Computed values

| compound | space group | system | theory | remark | distance from the B atom to its nearest neighbour, O (charge +1) [Å] | displacement of the B atom from the lattice site (charge +1) [Å] |
|---|---|---|---|---|---|---|
| tetragonal BaTiO3 | P4mm, #99 | B substitutional on Ti (B_Ti) | DD-RSH-CAM | the perfect host is probably unstable at 0 K; this charge state isn't settled | 1.37 | 0.98 |